## CdI2 (cadmium(II) iodide), Cd-site Hg (Hg_{Cd}) in a sheet, 1 in 12
HSE03 results
E_vac − E_VBM: 6.87 eV

## Bi2CuO4 (copper bismuthate) (I4/mmm), (100) surface plane, 9.8 Å film
HISS results
theoretical band gap: 0.00 eV
measured: Bi2CuO4 (P4/ncc): band gap = 1.8 eV (p-type)

## VPt8 (I4/mmm)
r2SCAN+D3(BJ)-ATM+SOC results
remark: doubtful: it includes the strain energy of another functional's geometry
E_form: -0.27 eV/atom

## (100) TaRh surface (Pmma), 13.6 Å film
HSE06 results
vacuum work function: 4.48 eV

## VSn2S6 (R-3), sheet, 1 layer
HSE06+D3(BJ) results
remark: doubtful
vacuum work function: 6.27 eV

## LiTiSi2O6 (C2/c)
MACE-MPA-0+D3(BJ) (machine-learned potential) results
volume per atom: 10.6 Å3/atom

## Sc6GeSe2S3 (C2/m), Sc-site Hf (Hf_{Sc}) (site 2 of 2), 1 in 18
SOGGA11 results
near-Fermi-level density of states (DOS, window half-width ≈ 0.4 eV): 0.454 states/eV per atom

## (110) YNb2Ru3 surface (P4/mmm), 6.7 Å film
PBEsol results
surface energy: 2.07 J/m^2

## (100) Fr2NbSeBr5 surface (I4mm), 11.3 Å film
HSE06 results
EA: 4.32 eV

## Rb2NiH4 (I4/mmm)
PBEsol results
volume per atom: 19.2 Å3/atom

## (10-10) Y3Sb2S surface (P-3m1), 7.2 Å film
HSE06 results
vacuum work function: 3.21 eV

## Sc2S2Te (Immm)
PBEsol results
CBM effective mass: 0.51 mₑ

## (010) Hf2O surface (Pnnm), 8.5 Å film
vdW-DF-cx results
near-Fermi-level density of states (DOS, window half-width ≈ 0.2 eV): 0.986 states/eV per atom

## (110) V2Pd5 surface (C2/c), 8.7 Å film
PBEsol results
near-Fermi-level density of states (DOS, window half-width ≈ 0.2 eV): 1.091 states/eV per atom
spin polarization around the Fermi energy: 7.04 %
largest on-site spin moment: 1.216 μ_B

## RuCd2C6N6 (P-31m), Cd-site Ga (Ga_{Cd}), 1 in 6
HSE06 results
unit cell dimension a: 6.349 Å
c-axis lattice parameter: 6.582 Å
average distance from the dopant site to its 6 nearest neighbors: 2.235 Å
relative variation of the volume per atom: -1.760 %

## Co2PtTe6 (P-31m)
r²SCAN results
near-Fermi-level density of states (DOS, window half-width ≈ 0.2 eV): 0.456 states/eV per atom